formula, symmetry, case, functional, remark, result
Pd2Si (dipalladium silicide), P-62m, "Fe2P structure, under uniaxial tensile stress along [0001]", DFT-r2SCAN, past the first instability in r2SCAN, tensile stress (true) at 12.5% extension 10.5 GPa; tensile stress (true) at 15% extension 12.7 GPa; tensile stress (true) at 17.5% extension 14.9 GPa; tensile stress (true) at 20% extension 16.9 GPa; tensile stress (true) at 22.5% extension 18.7 GPa; tensile stress (true) at 25% extension 20.1 GPa
antipolar orthorhombic (Pbca) ZrO2 with La on 6.25% of the cation sites and compensating vacancies on 1.56% of the O sites, -, "clamped to the polar phase's (111) plane at +3% biaxial strain, in its own lowest orientation, one quasi-random Zr30La2O63 cell", r2SCAN+rVV10, -, effective coordination number around La 7.3; average bond length of La 2.452 Å; effective coordination number around Zr 6.5; average bond length of Zr 2.158 Å; effective coordination number around O 3.3; average bond length of O 2.165 Å
gas-phase reaction of Hf(N(CH3)2)4 with N2H4 to form Hf(N(CH3)2)3(NH2NH) and HN(CH3)2, -, -, PW6B95-D3(BJ)//ωB97X-D3(BJ), the same calculation in ωB97M-V missed its lab check on transition metals' reaction enthalpies, enthalpy change from reactants to products at 298 K -27.1 kJ mol⁻¹
amorphous Ga-Zn oxide (Ga:Zn = 2:1), -, "O atom (bonded to 2 Ga and 1 Zn; 2.66 Å from the defect) at interstitial H (charge -1; as a hydroxyl; nearest metals Ga at 2.4 Å, Ga at 2.6 Å, Ga at 2.8 Å, Ga at 2.9 Å and Ga at 3.1 Å)", DFT-r2SCAN, "not checked against measurements; a learned potential made the glass; metals trap two of the electrons; without the cell's charged background, about 0.2 eV higher per unit of positive charge; with the core hole its sign may differ", initial-state O 1s core-level binding energy shift relative to the O average in the defect-free film -0.63 eV; initial-state O 1s core-level binding energy shift relative to the same atom in the defect-free structure -0.30 eV
In-Ga-O in the amorphous phase (In:Ga at. ratio 2:1), -, "O atom (bonded to 3 In at 2.09 to 2.16 Å), defect-free, melt-quenched sample 3", HSE06 on r2SCAN geometries, such values missed their lab check; a learned potential made the glass, ¹⁷O quadrupole coupling constant (C_Q) 4.96 MHz
Ga-Zn-O in the amorphous phase (Ga:Zn at. ratio 1:2), -, "O atom (neighbours Zn at 1.89 Å (which has 4 O), Zn at 1.92 Å (4 O), Zn at 2.00 Å (4 O), Zn at 2.13 Å (3 O); 3.31 Å from the defect) at an O vacancy (charge 0; the missing O was bonded to 1 Ga and 2 Zn; nearest metals Zn at 1.6 Å, Zn at 1.6 Å, Ga at 1.6 Å, Zn at 3.3 Å and Zn at 3.4 Å)", r2SCAN with a full core hole, such values missed their lab check; a learned potential made the glass, chemical shift of the O K absorption edge onset vs. the same atom with the defect absent 0.31 eV; O K-edge absorption centroid shift relative to the same atom without the defect 0.11 eV
C_O with added F near the a-SiO2/a-InGaZnO4 interface, -, "1.7 Å deep in a-InGaZnO4, measured from interface 1", HISS, one site in one model; includes a wider rearrangement of the stack; an unsure charge correction; the passivant doesn't stay bonded at the defect; not checked against measurements, "dissociation energy for release of a free F atom, defect charge q = +4 in both initial and final states 2.09 eV"
bare m-HfO2(-111) surface, -, "Cl atom (in Cl5W; bonded to W; Cl-W 2.34 Å) of reacted WCl6 (split into Cl5W (on Hf and O) and Cl (on Hf)), areal coverage of 0.76 per square nanometer", r2SCAN ΔSCF on r2SCAN+rVV10 geometries, "not checked against measurements; other products may be lower; less sure, as electrons probably drifted into a level that the hole pulls down", Cl 2p3/2 core-electron binding energy shift (ΔCEBE) relative to Cl bound to W in an isolated WCl6 molecule -1.96 eV; screening contribution to the Cl 2p3/2 binding energy shift with respect to Cl bound to W in gaseous WCl6 -0.83 eV
gas-phase reaction of Zr(N(CH3)2)4 with CH3OH to form Zr(N(CH3)2)3(CH3O) and HN(CH3)2, -, -, ωB97X-D3(BJ), -, "Δ_rS(298 K, 1 bar) 16.3 J/(mol K); zero-point vibrational energy contribution to the heat of reaction 3.5 kJ mol⁻¹"
"HCOO* on PF3-precovered Mo(110), 3.6 PF3 nm⁻²", -, slab area 1.12 × 10⁻¹⁴ cm² per cell, optB88-vdW//rev-vdW-DF2, the same calculation in rev-vdW-DF2 missed its lab check on clean surfaces, "formation energy taking H2O(g), CH4(g) and H2(g) as reference states -0.40 eV; shift in adsorption energy vs. the clean surface (positive if weaker) -0.14 eV"
monoclinic gallium sesquioxide, -, "Ca–vacancy complex (Ca_Ga–Va_Ga), on two Ga sites with 4 and 6 O neighbours (mean bond lengths 1.84 and 2.00 Å, respectively), total moment 2 μB at q = +2 and 1 μB at q = +1, metastable geometry at q = +2 and +1", DFT-HSE06, one charge is never the lowest (negative U); the same atoms are lower as another defect; may be a broken-symmetry spin state; such values missed their lab check, "effective phonon energy ħΩ in charge state +2, along the +2/+1 configuration coordinate 35 meV; E(q = +1, R_eq of q = +2) − E(q = +1, R_eq of q = +1) 1.35 eV; S_HR in charge state +1, from the geometry of charge state +2 33; effective phonon energy ħΩ in charge state +1, along the +2/+1 configuration coordinate 36 meV"
amorphous In3GaZn2O8 capped with amorphous HfO2, -, Hf atom (bonded to 6 O at 2.00 to 2.27 Å; 3.1 Å from the defect's centre; 4.4 Å into the amorphous HfO2 from the interface) at an O vacancy (charge +2; 5.5 Å into the amorphous HfO2 from the interface) in a stack, r2SCAN ΔSCF on HSE06 geometries, atoms' shifts narrowly missed their lab check; one small model of the interface; includes a wider rearrangement of the stack; atoms move off their sites; the frozen core made Hf's shifts 21% too large in test molecules; not converged with the cell's size, "E_B(Hf 4f, with defect) − E_B(Hf 4f, same atom without defect) 0.67 eV"
V2N (divanadium nitride), P-31m, "vacancy-mediated migration of In, replacing vanadium, with a vanadium-site vacancy as its partner", DFT-r2SCAN, -, net Bader charge of the In atom in the transition state 0.38 e; In magnetic moment at the saddle point 0 Bohr magnetons; relaxation volume at the saddle point 7.7 Å3; nearest indium-nitrogen distance at the transition state 2.21 Å; nearest indium-vanadium distance at the transition state 2.73 Å
product complex of the gas-phase ligand exchange Ru(acac)2(CO)2 + AlH3 → RuH(acac)(CO)2 + AlH2(acac), -, singlet; acac: acetylacetonate, PW6B95-D3(BJ)//ωB97X-D3(BJ), not checked against measurements, enthalpy change from the free reactants at 298 K -311.7 kJ mol⁻¹
"product complex (PC) for TaH2(CH3O)3 + H2 → TaH3(CH3O)2 + CH3OH (protolysis, gas phase)", -, total electron spin 0, r2SCAN-D4//ωB97X-D3(BJ), not checked against measurements, enthalpy change from the free reactants at 298 K 92.9 kJ mol⁻¹
the reaction CCHCHCHCC* → CCHCHCHC* + C* on Rh(100), -, -, RPBE//rev-vdW-DF2, not checked against measurements, reaction energy for separately adsorbed reactants and products -0.33 eV
the gas-phase reaction [IrCl(PF3)2]2 → 2 IrCl(PF3)2, -, -, a collision-limit estimate on r2SCAN-D4//PBE0-D3(BJ), not checked against measurements, common logarithm of an upper bound on the high-pressure-limit rate constant in s⁻¹ at 200 °C -2.9; common logarithm of an upper bound on the high-pressure-limit rate constant in s⁻¹ at 300 °C 1.0; common logarithm of an upper bound on the high-pressure-limit rate constant in s⁻¹ at 400 °C 3.8
"(111) crystal plane of beta-phase PbF2, as a surface", -, "reaction Pb* + 2 F* + 2 HCOOH(g) → Pb vacancy + Pb(HCOO)2(g) + 2 HF(g) at a top Pb atom (originally bonded to 7 F), periodic surface cell, 1.35 nm² in area", HSE06-D3(BJ)//r2SCAN+rVV10, r2SCAN+rVV10 missed its lab check on which materials etch; may include a rearrangement of the surface; the vacancy's form may be peculiar to r2SCAN+rVV10, overall reaction energy per removed atom 2.78 eV
amorphous In-Ga-Zn oxide (In:Ga:Zn = 5:1:6), -, "O atom (bonded to 2 In and 2 Zn; 3.27 Å from the defect) at an O vacancy holding one H (charge -1; as H on metal; the missing O was bonded to 1 In and 2 Zn; nearest metals Zn at 1.9 Å, Zn at 2.0 Å, In at 2.4 Å, In at 2.7 Å and Zn at 2.8 Å)", LAK on r2SCAN geometries, "such values missed their lab check; a learned potential made the glass; metals trap two of the electrons, and in HSE06 such forms are almost never as stable as charge +1", ¹⁷O quadrupole coupling constant (C_Q) -3.83 MHz
HfN (hafnium(III) nitride), Fm-3m, "diffusion of interstitial Ar, lowest-energy state has Ar occupying a N site with that N displaced, Ar partial pressure 1 bar, assuming dilute solution and no compound", r2SCAN+rVV10 + harmonic transition-state theory on rescaled r2SCAN geometries and vibrations, "not checked against measurements; the small cell strains the interstitial, raising its energy; the small cell strains the saddle, raising its energy; one saddle of the network is mostly a move of host atoms, with an assumed prefactor", "log10 P (permeability in atoms/m/s, T = 100 °C) -199.8; log10 P (permeability in atoms/m/s, T = 400 °C) -103.9; log10 P (permeability in atoms/m/s, T = 800 °C) -59.3"
zinc-blende GaP, F-43m, "Ga on P's site, charge -1, spin 1/2, about Cs symmetry, nucleus: Ga with 4 P at 2.36 Å, 6.01 Å from the atom with the most spin, mean of 2 alike", DFT-HSE06, the isotropic part lacks core polarization, A_iso(⁶⁹Ga) 48.2 MHz; anisotropic part (A∥ − a_iso)/2 of the ⁶⁹Ga hyperfine interaction 5.62 MHz
InN (P63mc) with Ge on 2.78% of the In sites (8.9×10²⁰ cm⁻³), -, "periodic array of neutral dopants, at the undoped r2SCAN lattice, no spin-orbit coupling", HSE06 on r2SCAN geometries, this method missed its lab check, Fermi level position with respect to the valence band edge (E_F − E_v) 2.144 eV; absorption-edge blueshift 1.653 eV; optical m* for n-type carriers 0.380 m_e; unscreened plasma frequency 1.80 eV
"aqueous cleavage of the Ge-Si bond of Ge(OH)-Si at a corner of a ten-atom cage cut from silicon and capped with H, as on a (111) face, with Si elsewhere (a cluster model of SiGe) by HF", -, "adduct-free direct pathway, 1 M etchant, 3 added explicit waters", LC-ωPBE-D3(BJ)/SMD//B3LYP-D4, this method missed its lab check; ωB97M-V's barriers for Ge and SiGe are far above those from measured etch rates, activation free energy at 25 °C (largest rise from the reactants or any earlier minimum) 171.8 kJ mol⁻¹; log10 of the reaction rate per bond in 1/s from the Eyring equation at 25 °C with 1 M etchant -17.3
"Ag at the [1-100](11-24) STGB in hcp Ru (tilt axis [1-100], boundary plane (11-24))", -, Γ = 1/0.65 atoms/nm², DFT-PBEsol, only its sign in r2SCAN was checked against measurements, "Rice-Wang change in work of separation per solute atom, solute at its most stable site on either fracture surface (negative if embrittling) -1.48 eV"